Relaxed structures from a DFT study of H2 adsorbed on Ir(211) precovered with 2.2 hfac per nm²

They can include metastable forms and reference structures, such as a clean host or a free molecule. Learned potentials proposed many of the starting structures, and made any amorphous part.

A slab (C20F24H6Ir120O8), relaxed in rev-vdW-DF2 with the first 60 atoms held:
178
Lattice="13.643 0 0 -2.7286 13.3674 0 0 0 27.5" pbc="T T F"
Ir 6.822 0 6
Ir -0.273 1.337 6
Ir 6.276 2.674 6
Ir -0.819 4.01 6
Ir 5.73 5.347 6
Ir -1.364 6.684 6
Ir 5.184 8.02 6
Ir -1.91 9.357 6
Ir 4.639 10.694 6
Ir -2.456 12.031 6
Ir 2.183 0.446 6.788
Ir 8.732 1.782 6.788
Ir 1.637 3.119 6.788
Ir 8.186 4.456 6.788
Ir 1.091 5.792 6.788
Ir 7.64 7.129 6.788
Ir 0.546 8.466 6.788
Ir 7.094 9.803 6.788
Ir 0 11.139 6.788
Ir 6.549 12.476 6.788
Ir 11.187 0.891 7.575
Ir 4.093 2.228 7.575
Ir 10.642 3.565 7.575
Ir 3.547 4.901 7.575
Ir 10.096 6.238 7.575
Ir 3.002 7.575 7.575
Ir 9.55 8.912 7.575
Ir 2.456 10.248 7.575
Ir 9.004 11.585 7.575
Ir 1.91 12.922 7.575
Ir 0 0 8.363
Ir 6.549 1.337 8.363
Ir -0.546 2.674 8.363
Ir 6.003 4.01 8.363
Ir -1.091 5.347 8.363
Ir 5.457 6.684 8.363
Ir -1.637 8.02 8.363
Ir 4.912 9.357 8.363
Ir -2.183 10.694 8.363
Ir 4.366 12.031 8.363
Ir 9.004 0.446 9.151
Ir 1.91 1.782 9.151
Ir 8.459 3.119 9.151
Ir 1.364 4.456 9.151
Ir 7.913 5.792 9.151
Ir 0.819 7.129 9.151
Ir 7.367 8.466 9.151
Ir 0.273 9.803 9.151
Ir 6.822 11.139 9.151
Ir -0.273 12.476 9.151
Ir 4.366 0.891 9.938
Ir 10.914 2.228 9.938
Ir 3.82 3.565 9.938
Ir 10.369 4.901 9.938
Ir 3.274 6.238 9.938
Ir 9.823 7.575 9.938
Ir 2.729 8.912 9.938
Ir 9.277 10.248 9.938
Ir 2.183 11.585 9.938
Ir 8.732 12.922 9.938
Ir 13.334 1.331 10.717
Ir 6.249 2.664 10.719
Ir 12.801 4.003 10.711
Ir 5.705 5.337 10.708
Ir 12.244 6.679 10.713
Ir 5.149 8.014 10.703
Ir 11.708 9.356 10.716
Ir 4.607 10.691 10.716
Ir 11.162 12.024 10.713
Ir 4.06 13.362 10.722
Ir 2.157 0.44 11.459
Ir 8.707 1.774 11.463
Ir 1.618 3.108 11.45
Ir 8.174 4.448 11.453
Ir 1.062 5.787 11.453
Ir 7.609 7.12 11.454
Ir 0.503 8.47 11.489
Ir 7.062 9.799 11.457
Ir -0.019 11.129 11.483
Ir 6.523 12.473 11.451
Ir 11.184 0.886 12.334
Ir 4.104 2.227 12.31
Ir 10.661 3.559 12.277
Ir 3.555 4.9 12.261
Ir 10.109 6.236 12.334
Ir 3.016 7.572 12.304
Ir 9.55 8.915 12.268
Ir 2.455 10.253 12.281
Ir 9.002 11.584 12.293
Ir 1.915 12.926 12.344
Ir 13.636 0.006 13.105
Ir 6.565 1.338 13.135
Ir -0.528 2.688 13.12
Ir 6.028 4.021 13.11
Ir -1.087 5.354 13.085
Ir 5.454 6.678 13.09
Ir 11.996 8.009 13.114
Ir 4.935 9.355 13.111
Ir -2.182 10.702 13.102
Ir 4.368 12.027 13.118
Ir 8.44 3.113 13.745
Ir 8.973 0.418 13.776
Ir 1.863 1.765 13.77
Ir 1.327 4.455 13.759
Ir 7.916 5.809 13.764
Ir 0.851 7.123 13.781
Ir 7.322 8.439 13.757
Ir 0.232 9.792 13.835
Ir 6.787 11.141 13.768
Ir -0.328 12.5 13.772
Ir 2.7 8.889 14.54
Ir 4.292 0.896 14.56
Ir 10.873 2.189 14.607
Ir 3.785 3.565 14.565
Ir 10.27 4.894 14.627
Ir 3.186 6.196 14.556
Ir 9.751 7.584 14.563
Ir 9.213 10.228 14.569
Ir 2.109 11.576 14.609
Ir 8.669 12.894 14.554
O -0.197 9.621 15.97
O 11.858 5.103 16.063
H 1.048 1.179 16.187
O 9.427 3.995 16.311
C 4.291 4.549 16.4
O 3.804 5.813 16.415
O 3.179 9.473 16.378
C 10.149 10.487 16.428
C 10.072 2.826 16.479
F 6.506 5.44 16.506
O 9.618 8.11 16.494
C 9.159 9.385 16.535
H 11.177 10.11 16.511
C 2.881 10.789 16.463
O 9.32 12.765 16.514
O 4.169 1.145 16.614
C 11.558 2.783 16.58
C 3.351 3.419 16.62
C 1.479 11.246 16.598
F 5.139 11.541 16.604
C 12.179 4.07 16.703
F 8.154 1.441 16.782
F 6.266 3.282 16.818
C 0.453 10.23 16.835
H 0.977 1.257 16.939
F 6.88 8.811 16.949
H 2.373 3.774 16.967
C 5.693 4.491 17.007
C 9.97 11.816 17.009
H 11.992 1.96 17.149
C 3.739 2.148 17.23
C 3.951 11.561 17.239
H 1.366 12.131 17.238
C 9.28 1.872 17.386
F 0.532 5.171 17.411
C 7.931 9.502 17.439
F 3.599 12.848 17.437
F 7.552 10.793 17.602
F 9.999 0.781 17.734
C -0.441 4.334 17.825
F -1.572 12.143 18.025
F 0.144 3.191 18.251
F 5.608 4.696 18.346
C 0.24 9.728 18.288
C 10.732 12.138 18.303
F 8.924 2.509 18.523
F 1.084 8.69 18.476
F -1.016 9.295 18.488
F 4.125 10.992 18.457
F 8.214 9.005 18.663
C 3.596 1.941 18.751
F 10.411 13.339 18.801
F 12.572 4.899 18.873
F 2.877 0.825 19.015
F 0.528 10.679 19.194
F 10.507 11.203 19.241
F 4.814 1.793 19.308
F 2.98 2.988 19.331

A slab (C20F24H6Ir120O8), relaxed in rev-vdW-DF2 with the first 60 atoms held:
178
Lattice="13.643 0 0 -2.7286 13.3674 0 0 0 27.5" pbc="T T F"
Ir 6.822 0 6
Ir -0.273 1.337 6
Ir 6.276 2.674 6
Ir -0.819 4.01 6
Ir 5.73 5.347 6
Ir -1.364 6.684 6
Ir 5.184 8.02 6
Ir -1.91 9.357 6
Ir 4.639 10.694 6
Ir -2.456 12.031 6
Ir 2.183 0.446 6.788
Ir 8.732 1.782 6.788
Ir 1.637 3.119 6.788
Ir 8.186 4.456 6.788
Ir 1.091 5.792 6.788
Ir 7.64 7.129 6.788
Ir 0.546 8.466 6.788
Ir 7.094 9.803 6.788
Ir 0 11.139 6.788
Ir 6.549 12.476 6.788
Ir 11.187 0.891 7.575
Ir 4.093 2.228 7.575
Ir 10.642 3.565 7.575
Ir 3.547 4.901 7.575
Ir 10.096 6.238 7.575
Ir 3.002 7.575 7.575
Ir 9.55 8.912 7.575
Ir 2.456 10.248 7.575
Ir 9.004 11.585 7.575
Ir 1.91 12.922 7.575
Ir 0 0 8.363
Ir 6.549 1.337 8.363
Ir -0.546 2.674 8.363
Ir 6.003 4.01 8.363
Ir -1.091 5.347 8.363
Ir 5.457 6.684 8.363
Ir -1.637 8.02 8.363
Ir 4.912 9.357 8.363
Ir -2.183 10.694 8.363
Ir 4.366 12.031 8.363
Ir 9.004 0.446 9.151
Ir 1.91 1.782 9.151
Ir 8.459 3.119 9.151
Ir 1.364 4.456 9.151
Ir 7.913 5.792 9.151
Ir 0.819 7.129 9.151
Ir 7.367 8.466 9.151
Ir 0.273 9.803 9.151
Ir 6.822 11.139 9.151
Ir -0.273 12.476 9.151
Ir 4.366 0.891 9.938
Ir 10.914 2.228 9.938
Ir 3.82 3.565 9.938
Ir 10.369 4.901 9.938
Ir 3.274 6.238 9.938
Ir 9.823 7.575 9.938
Ir 2.729 8.912 9.938
Ir 9.277 10.248 9.938
Ir 2.183 11.585 9.938
Ir 8.732 12.922 9.938
Ir 13.334 1.331 10.717
Ir 6.249 2.664 10.719
Ir 12.801 4.003 10.711
Ir 5.705 5.337 10.708
Ir 12.244 6.679 10.713
Ir 5.149 8.014 10.704
Ir 11.708 9.356 10.716
Ir 4.607 10.691 10.716
Ir 11.162 12.024 10.713
Ir 4.06 13.362 10.722
Ir 1.618 3.108 11.45
Ir 2.157 0.44 11.459
Ir 8.707 1.774 11.463
Ir 8.174 4.448 11.453
Ir 1.062 5.787 11.453
Ir 7.609 7.12 11.454
Ir 0.503 8.47 11.489
Ir 7.062 9.799 11.457
Ir -0.019 11.13 11.482
Ir 6.523 12.473 11.451
Ir 11.184 0.886 12.335
Ir 4.104 2.227 12.31
Ir 10.66 3.559 12.277
Ir 3.555 4.9 12.261
Ir 10.109 6.236 12.334
Ir 3.017 7.572 12.304
Ir 9.55 8.916 12.268
Ir 2.455 10.253 12.281
Ir 9.002 11.583 12.293
Ir 1.915 12.926 12.344
Ir 13.636 0.006 13.105
Ir 6.565 1.338 13.135
Ir -0.528 2.688 13.121
Ir 6.028 4.021 13.111
Ir -1.088 5.354 13.085
Ir 5.454 6.678 13.09
Ir 11.996 8.009 13.114
Ir 4.935 9.355 13.111
Ir -2.182 10.702 13.102
Ir 4.368 12.027 13.118
Ir 8.44 3.113 13.745
Ir 8.973 0.419 13.777
Ir 1.863 1.765 13.769
Ir 1.327 4.455 13.759
Ir 7.916 5.809 13.763
Ir 0.851 7.123 13.781
Ir 7.322 8.439 13.757
Ir 0.232 9.792 13.835
Ir 6.787 11.142 13.768
Ir -0.328 12.5 13.772
Ir 2.7 8.889 14.54
Ir 4.292 0.895 14.56
Ir 10.874 2.189 14.608
Ir 3.784 3.565 14.565
Ir 10.269 4.894 14.626
Ir 3.186 6.196 14.556
Ir 9.752 7.584 14.563
Ir 9.212 10.228 14.57
Ir 2.109 11.576 14.609
Ir 8.67 12.894 14.554
O -0.199 9.623 15.97
O 11.854 5.107 16.061
H 1.002 1.188 16.201
O 9.427 3.995 16.311
C 4.289 4.547 16.4
O 3.803 5.811 16.416
O 3.178 9.472 16.379
C 10.144 10.488 16.43
C 10.072 2.827 16.479
F 6.504 5.438 16.509
O 9.618 8.109 16.494
C 9.157 9.383 16.536
H 11.174 10.115 16.512
C 2.881 10.788 16.463
O 9.313 12.764 16.516
O 4.169 1.143 16.613
C 11.559 2.787 16.579
C 3.349 3.417 16.62
C 1.479 11.246 16.598
F 5.138 11.541 16.602
C 12.177 4.075 16.702
F 8.156 1.44 16.786
F 6.264 3.28 16.817
C 0.451 10.232 16.835
F 6.876 8.809 16.941
H 0.974 1.231 16.957
H 2.371 3.772 16.968
C 5.691 4.488 17.008
C 9.957 11.814 17.015
H 11.996 1.965 17.148
C 3.738 2.147 17.229
C 3.951 11.56 17.239
H 1.367 12.133 17.237
C 9.282 1.873 17.388
F 0.522 5.191 17.413
C 7.927 9.497 17.436
F 3.599 12.847 17.438
F 7.548 10.788 17.603
F 10.003 0.785 17.739
C -0.444 4.344 17.824
F -1.6 12.144 18.063
F 0.15 3.205 18.247
F 5.605 4.691 18.347
C 0.235 9.733 18.289
C 10.7 12.131 18.323
F 8.925 2.513 18.525
F 1.079 8.695 18.48
F -1.02 9.301 18.489
F 4.127 10.991 18.456
F 8.205 8.995 18.66
C 3.598 1.939 18.751
F 10.366 13.327 18.823
F 12.564 4.901 18.874
F 2.87 0.829 19.015
F 0.523 10.686 19.193
F 4.817 1.779 19.303
F 2.994 2.99 19.334
F 10.468 11.188 19.251

A slab (C20F24H6Ir120O8), relaxed in rev-vdW-DF2 with the first 60 atoms held:
178
Lattice="13.643 0 0 -2.7286 13.3674 0 0 0 27.5" pbc="T T F"
Ir 6.822 0 6
Ir -0.273 1.337 6
Ir 6.276 2.674 6
Ir -0.819 4.01 6
Ir 5.73 5.347 6
Ir -1.364 6.684 6
Ir 5.184 8.02 6
Ir -1.91 9.357 6
Ir 4.639 10.694 6
Ir -2.456 12.031 6
Ir 2.183 0.446 6.788
Ir 8.732 1.782 6.788
Ir 1.637 3.119 6.788
Ir 8.186 4.456 6.788
Ir 1.091 5.792 6.788
Ir 7.64 7.129 6.788
Ir 0.546 8.466 6.788
Ir 7.094 9.803 6.788
Ir 0 11.139 6.788
Ir 6.549 12.476 6.788
Ir 11.187 0.891 7.575
Ir 4.093 2.228 7.575
Ir 10.642 3.565 7.575
Ir 3.547 4.901 7.575
Ir 10.096 6.238 7.575
Ir 3.002 7.575 7.575
Ir 9.55 8.912 7.575
Ir 2.456 10.248 7.575
Ir 9.004 11.585 7.575
Ir 1.91 12.922 7.575
Ir 0 0 8.363
Ir 6.549 1.337 8.363
Ir -0.546 2.674 8.363
Ir 6.003 4.01 8.363
Ir -1.091 5.347 8.363
Ir 5.457 6.684 8.363
Ir -1.637 8.02 8.363
Ir 4.912 9.357 8.363
Ir -2.183 10.694 8.363
Ir 4.366 12.031 8.363
Ir 9.004 0.446 9.151
Ir 1.91 1.782 9.151
Ir 8.459 3.119 9.151
Ir 1.364 4.456 9.151
Ir 7.913 5.792 9.151
Ir 0.819 7.129 9.151
Ir 7.367 8.466 9.151
Ir 0.273 9.803 9.151
Ir 6.822 11.139 9.151
Ir -0.273 12.476 9.151
Ir 4.366 0.891 9.938
Ir 10.914 2.228 9.938
Ir 3.82 3.565 9.938
Ir 10.369 4.901 9.938
Ir 3.274 6.238 9.938
Ir 9.823 7.575 9.938
Ir 2.729 8.912 9.938
Ir 9.277 10.248 9.938
Ir 2.183 11.585 9.938
Ir 8.732 12.922 9.938
Ir 13.336 1.332 10.715
Ir 6.247 2.665 10.716
Ir 12.801 4.002 10.714
Ir 5.708 5.338 10.709
Ir 12.254 6.679 10.71
Ir 5.15 8.016 10.714
Ir 11.703 9.358 10.722
Ir 4.614 10.687 10.717
Ir 11.162 12.019 10.717
Ir 4.06 13.361 10.716
Ir 8.171 4.446 11.445
Ir 1.072 5.786 11.445
Ir 2.144 0.438 11.462
Ir 8.704 1.778 11.451
Ir 1.613 3.107 11.453
Ir 7.6 7.133 11.486
Ir 0.511 8.461 11.466
Ir 7.071 9.774 11.487
Ir -0.013 11.143 11.455
Ir 6.521 12.466 11.458
Ir 11.193 0.909 12.319
Ir 4.098 2.224 12.305
Ir 10.652 3.565 12.295
Ir 3.55 4.901 12.264
Ir 10.102 6.24 12.263
Ir 3.016 7.573 12.317
Ir 9.561 8.908 12.329
Ir 2.46 10.264 12.292
Ir 9.006 11.59 12.275
Ir 1.905 12.929 12.339
Ir 6.559 1.331 13.123
Ir -0.527 2.685 13.14
Ir 6.022 4.009 13.12
Ir -1.074 5.36 13.107
Ir 5.45 6.672 13.093
Ir -1.63 8.02 13.11
Ir 4.909 9.358 13.114
Ir -2.172 10.697 13.149
Ir 4.363 12.044 13.113
Ir 10.901 13.361 13.117
Ir 6.761 11.169 13.749
Ir 8.996 0.443 13.774
Ir 1.863 1.758 13.768
Ir 8.413 3.099 13.76
Ir 1.32 4.457 13.755
Ir 7.886 5.765 13.753
Ir 0.837 7.126 13.773
Ir 0.23 9.798 13.766
Ir -0.313 12.473 13.783
Ir 7.364 8.416 13.852
Ir 10.852 2.229 14.546
Ir 4.286 0.886 14.557
Ir 3.754 3.558 14.559
Ir 10.319 4.879 14.563
Ir 3.189 6.199 14.565
Ir 9.812 7.517 14.56
Ir 2.676 8.896 14.55
Ir 9.165 10.259 14.581
Ir 2.119 11.574 14.624
Ir 8.675 12.919 14.556
O 6.952 8.21 15.961
H 7.039 10.904 16.134
C 7.967 10.306 16.323
C 4.232 4.493 16.406
O 3.794 5.774 16.426
C 10.832 5.778 16.415
O 10.391 7.058 16.428
H 0.253 1.706 16.48
F -0.569 6.593 16.549
O 2.558 9.285 16.493
O 8.934 12.503 16.485
O 4.099 1.145 16.611
O 10.666 2.417 16.601
C 3.232 3.4 16.601
C 9.834 4.693 16.616
F 6.458 5.332 16.612
C 2.048 10.531 16.574
O 5.043 10.702 16.577
C 9.094 11.161 16.613
C 2.867 11.726 16.642
F 7.361 0.668 16.755
F 6.187 3.169 16.817
C 7.442 9.019 16.774
F -0.183 9.715 16.799
C 4.318 11.652 16.824
H 2.261 3.794 16.93
F -0.863 4.444 16.854
H 8.867 5.088 16.957
C 12.227 5.67 17.041
C 5.614 4.372 17.05
H 2.394 12.586 17.123
H 0.183 1.428 17.178
C 3.57 2.118 17.204
C 10.153 3.391 17.199
C 0.729 10.553 17.344
F -2.312 11.432 17.283
F 0.207 11.797 17.395
C 4.929 12.929 17.483
C 10.178 10.833 17.623
F 6.262 12.841 17.59
F 10.383 9.504 17.726
C 7.248 8.651 18.263
F 5.508 4.515 18.395
F 12.14 5.872 18.377
F 6.023 8.146 18.465
F 8.16 7.719 18.617
F 0.941 10.144 18.617
C 3.249 1.857 18.69
F 8.427 2.746 18.677
C 9.732 3.123 18.659
F 4.409 13.099 18.722
F 2.306 0.899 18.813
F 9.827 11.295 18.849
F 7.408 9.734 19.043
F 10.464 2.152 19.215
F 4.361 1.439 19.329
F 2.8 2.974 19.292
F 9.847 4.242 19.402

A slab (C20F24H6Ir120O8), relaxed in rev-vdW-DF2 with the first 60 atoms held:
178
Lattice="13.643 0 0 -2.7286 13.3674 0 0 0 27.5" pbc="T T F"
Ir 6.822 0 6
Ir -0.273 1.337 6
Ir 6.276 2.674 6
Ir -0.819 4.01 6
Ir 5.73 5.347 6
Ir -1.364 6.684 6
Ir 5.184 8.02 6
Ir -1.91 9.357 6
Ir 4.639 10.694 6
Ir -2.456 12.031 6
Ir 2.183 0.446 6.788
Ir 8.732 1.782 6.788
Ir 1.637 3.119 6.788
Ir 8.186 4.456 6.788
Ir 1.091 5.792 6.788
Ir 7.64 7.129 6.788
Ir 0.546 8.466 6.788
Ir 7.094 9.803 6.788
Ir 0 11.139 6.788
Ir 6.549 12.476 6.788
Ir 11.187 0.891 7.575
Ir 4.093 2.228 7.575
Ir 10.642 3.565 7.575
Ir 3.547 4.901 7.575
Ir 10.096 6.238 7.575
Ir 3.002 7.575 7.575
Ir 9.55 8.912 7.575
Ir 2.456 10.248 7.575
Ir 9.004 11.585 7.575
Ir 1.91 12.922 7.575
Ir 0 0 8.363
Ir 6.549 1.337 8.363
Ir -0.546 2.674 8.363
Ir 6.003 4.01 8.363
Ir -1.091 5.347 8.363
Ir 5.457 6.684 8.363
Ir -1.637 8.02 8.363
Ir 4.912 9.357 8.363
Ir -2.183 10.694 8.363
Ir 4.366 12.031 8.363
Ir 9.004 0.446 9.151
Ir 1.91 1.782 9.151
Ir 8.459 3.119 9.151
Ir 1.364 4.456 9.151
Ir 7.913 5.792 9.151
Ir 0.819 7.129 9.151
Ir 7.367 8.466 9.151
Ir 0.273 9.803 9.151
Ir 6.822 11.139 9.151
Ir -0.273 12.476 9.151
Ir 4.366 0.891 9.938
Ir 10.914 2.228 9.938
Ir 3.82 3.565 9.938
Ir 10.369 4.901 9.938
Ir 3.274 6.238 9.938
Ir 9.823 7.575 9.938
Ir 2.729 8.912 9.938
Ir 9.277 10.248 9.938
Ir 2.183 11.585 9.938
Ir 8.732 12.922 9.938
Ir 13.335 1.331 10.713
Ir 6.251 2.667 10.722
Ir 12.802 4.01 10.714
Ir 5.707 5.335 10.711
Ir 12.249 6.68 10.708
Ir 5.15 8.014 10.707
Ir 11.706 9.353 10.717
Ir 4.608 10.689 10.712
Ir 11.157 12.022 10.714
Ir 4.062 13.363 10.722
Ir 1.617 3.111 11.448
Ir 1.071 5.79 11.447
Ir 2.154 0.437 11.462
Ir 8.704 1.792 11.488
Ir 8.176 4.436 11.487
Ir 7.613 7.113 11.46
Ir 0.514 8.459 11.456
Ir 7.063 9.797 11.457
Ir -0.023 11.141 11.457
Ir 6.52 12.48 11.456
Ir 11.187 0.887 12.325
Ir 4.105 2.228 12.309
Ir 10.653 3.57 12.277
Ir 3.556 4.902 12.265
Ir 10.108 6.242 12.318
Ir 3.024 7.575 12.321
Ir 9.555 8.912 12.276
Ir 2.456 10.259 12.282
Ir 8.999 11.576 12.298
Ir 1.913 12.932 12.347
Ir 13.637 0 13.106
Ir 6.555 1.324 13.113
Ir -0.53 2.676 13.084
Ir 6.016 4.019 13.111
Ir -1.066 5.361 13.103
Ir 5.459 6.678 13.105
Ir -1.63 8.016 13.123
Ir 4.925 9.355 13.115
Ir -2.174 10.694 13.117
Ir 4.366 12.015 13.11
Ir 9.005 0.413 13.773
Ir 1.857 1.762 13.762
Ir 8.43 3.092 13.814
Ir 1.322 4.45 13.75
Ir 7.899 5.816 13.774
Ir 0.84 7.133 13.777
Ir 7.327 8.437 13.759
Ir 0.235 9.79 13.757
Ir 6.783 11.134 13.768
Ir -0.326 12.482 13.78
Ir 4.276 0.903 14.56
Ir 10.847 2.182 14.641
Ir 3.749 3.563 14.572
Ir 10.392 4.925 14.572
Ir 3.18 6.197 14.561
Ir 9.77 7.565 14.558
Ir 2.647 8.914 14.559
Ir 9.189 10.224 14.585
Ir 2.095 11.57 14.596
Ir 8.683 12.883 14.557
O 8.231 2.754 15.793
O 12.137 3.079 16.006
C 9.501 2.742 16.282
C 11.494 4.183 16.398
C 4.164 4.491 16.448
O 3.741 5.777 16.429
O 3.017 9.458 16.437
F 5.2 11.225 16.445
H 0.85 0.952 16.482
C 10.063 4.133 16.526
O 9.684 8.062 16.497
C 9.961 10.489 16.511
C 2.854 10.8 16.511
O 3.978 1.145 16.608
C 3.144 3.414 16.598
F 6.462 5.135 16.588
C 9.124 9.29 16.568
H 11.043 10.298 16.589
O 9.083 12.736 16.597
H 0.397 1.507 16.724
F -0.074 5.339 16.68
C 1.571 11.44 16.668
F 6.836 8.595 16.787
O -0.788 11.385 16.768
H 2.158 3.814 16.871
F 0.363 8.409 17.03
C 0.27 10.823 17.005
C 4.064 11.514 17.111
H 1.601 12.463 17.062
F 3.904 12.857 17.113
F 9.223 0.548 17.222
C 3.423 2.11 17.188
F 5.939 3.102 17.228
C 5.508 4.378 17.172
H 9.519 4.815 17.19
C 12.35 5.123 17.238
C 9.594 11.755 17.168
F 11.756 6.312 17.432
C 7.84 9.261 17.402
C 9.552 1.824 17.521
F 7.407 10.516 17.681
C 0.225 9.491 17.83
F 10.769 1.821 18.103
F 8.662 2.266 18.448
F 5.367 4.822 18.443
F 4.232 11.118 18.395
F 12.569 4.559 18.453
F -0.958 9.387 18.459
C 3.005 1.844 18.65
F 8.075 8.641 18.576
C 9.929 11.963 18.666
F 1.203 9.473 18.755
F 11.031 12.735 18.783
F 2.853 0.529 18.885
F 1.848 2.472 18.941
F 10.173 10.779 19.259
F 8.916 12.567 19.302
F 3.961 2.316 19.479
